Calculated properties

## Y2ScZn (P4mm), (110) surface, 9.7 Å film
HSE06 hybrid DFT results
density of electronic states g(E) within roughly 0.2 eV on either side of the Fermi level: 0.973 states/eV per atom

## La4AuAg2Ga (R-3m), (10-10) surface, 6.1 Å film
SG4 results
density of electronic states g(E) within roughly 0.2 eV on either side of the Fermi level: 0.863 states/eV per atom

## Sc$_3$Pt$_2$ (P$\bar{3}$m1)
DFT (PBEsol) results
density of electronic states g(E) within roughly 0.2 eV on either side of the Fermi level: 0.529 states/eV per atom
Hill shear modulus: 48.02 GPa
isotropic Young's modulus in the Voigt–Reuss–Hill (VRH) scheme: 127.0 GPa
elastic constant C$_{11}$: 176.4 GPa
elastic constant C$_{12}$: 86.16 GPa
elastic constant C$_{13}$: 90.17 GPa

## Mg$_2$LaPd$_2$ (100) (I4/mmm), 6.2 Å thick layer
HSE06 hybrid DFT results
remark: doubtful
density of electronic states g(E) within roughly 0.2 eV on either side of the Fermi level: 0.281 states/eV per atom